DFT results

According to RPBE, a lone In ad-atom on Co(0001) (remark: the same calculation in r2SCAN+rVV10 missed its lab check on barriers) has an activation energy for adatom hopping along the easiest direction of 0.026 eV.
According to rev-vdW-DF2, a single Mg adatom on Si(111), with one CH3 on each top Si atom (remark: the same calculation in r2SCAN+rVV10 missed its lab check on barriers) has an activation energy for adatom hopping along the easiest direction of 0.003 eV.
At the RPBE level, a single W adatom on the W_0.75Mn_0.25 surface alloy on W(110) (alloyed in the top layer only) (remark: not checked against measurements; the added element's arrangement is assumed) shows an activation energy for adatom hopping along the easiest direction of 1.234 eV and a surface exchange barrier of 2.274 eV.
According to r2SCAN+rVV10, a single adatom of Mo on Cu(100) with one quarter of its top-layer sites taken by In (remark: not checked against measurements; the adatom is metastable, as it's lower once it enters or rearranges the surface; the adatom is partly embedded, or the surface buckles under it; functionals disagree on its spin; the added element's arrangement is assumed) has an activation energy for adatom hopping along the easiest direction of 0.369 eV and a surface exchange barrier of 0.466 eV.
At the r2SCAN+rVV10 level, a single Cu adatom on a single pseudomorphic layer of Ru on Ir(111) (remark: not checked against measurements; the program warned about an electronic state; the added element's arrangement is assumed) shows an activation energy for adatom hopping along the easiest direction of 0.143 eV.
According to r2SCAN+rVV10, Ru adatom on Ru(0001), ε_biax = +3% (remark: not checked against measurements) has an activation energy for adatom hopping along the easiest direction of 0.567 eV.
At the PBEsol level, a single Ru adatom on Ta(110) with Pt in a quarter of its top layer (remark: not checked against measurements; the added element's arrangement is assumed) shows an activation energy for adatom hopping along the easiest direction of 1.071 eV and a surface exchange barrier of 0.897 eV.
According to PBEsol, a single Ru adatom on two layers of pseudomorphic Pd on Mo(110) (remark: not checked against measurements; the adatom is metastable, as it's lower once it enters or rearranges the surface; the adatom is partly embedded, or the surface buckles under it; probably depends on the cell's size; the added element's arrangement is assumed) has an activation energy for adatom hopping along the easiest direction of 0.820 eV and a surface exchange barrier of 0.491 eV.